* the gas-phase dissociation AlBr3(C2H4) → AlBr3 + C2H4: ωB97M-V//ωB97X-D3(BJ) (remark: not checked against measurements) D_0 0.54 eV